First-principles data

formula & symmetry & case & functional & average volume per atom [Å³ per atom] \\
\hline
TaAsP & P2/c & -1.6% uniaxial strain along [010] & PET-MAD-S 1.6 (machine-learned potential) & 16.8 \\
orthorhombic K2TlAs & Amm2, No. 38 & - & CAM-B3LYP & 36.3 \\
monoclinic Ir8Ni3 & C2/m, No. 12 & pressure: 5 GPa & DFT (r2SCAN) & 13.2 \\
rhombohedral CuNi2IO6 & R3, No. 146 & - & PET-OMat-S (machine-learned potential) & 11.1 \\